{"formula": "chalcopyrite AgInS2", "sg": "I-42d, #122", "case": "Ta_Ag center, 1/10 substitution", "xc": "HLE16", "remark": "doubtful: the moment doesn't fit the electron count, so bands are partly filled on this k-mesh", "total spin moment m_s of the cell [μ_B]": 3.065, "largest local magnetic moment (spin contribution) [μ_B]": 1.868}
{"formula": "orthorhombic CuGeO3", "sg": "Pmma, #51", "case": "As_Ge center, 1/8 substitution", "xc": "r2SCAN+rVV10", "remark": "not the ground state", "total spin moment m_s of the cell [μ_B]": 7, "largest local magnetic moment (spin contribution) [μ_B]": 0.679}
{"formula": "MgTe", "sg": "R3m, #160", "case": "In_Mg center (site 1 of 3), 1/21 substitution", "xc": "SCAN+rVV10", "total spin moment m_s of the cell [μ_B]": 1, "largest local magnetic moment (spin contribution) [μ_B]": 0.198}
{"formula": "MgCu2P2O8", "sg": "P1, #1", "case": "Ge_P center (site 2 of 2), 1/8 substitution", "xc": "B3LYP", "total spin moment m_s of the cell [μ_B]": 1, "largest local magnetic moment (spin contribution) [μ_B]": 0.770}